Calculated properties

Compound  Space group  System  Functional  Result
Mg$_{2}$Au$_{2}$Ag  #127  -  SevenNet-0 (machine-learned potential)  E$_{f}$ -0.46 eV per atom
ScInAl2N4  P3m1  (11-20) surface, 6.6 Å film  DFT (r2SCAN)  specific surface energy 1.54 J m⁻²